Simulation summary

crystal	system	functional	remark	ZPE correction to the forward barrier (H) [eV]	ZPE correction to the forward barrier (D) [eV]	ΔZPE‡_rev (H) [eV]	ZPE(transition state) − ZPE(final state) for deuterium [eV]	zero-point energy contribution to ΔE of reaction, with hydrogen [eV]	change in reaction energy due to zero-point energy, deuterated [eV]
O vacancy near the a-Al2O3/ZnO(11-20) interface	2.1 Å into the amorphous Al2O3 from interface 1, total charge +1, reaction: H in the O vacancy → the vacancy + H on a nearby anion	DFT-r2SCAN	one path at one site in one model; only H's modes are counted; not checked against measurements	-0.074	-0.052	-0.171	-0.121	0.097	0.069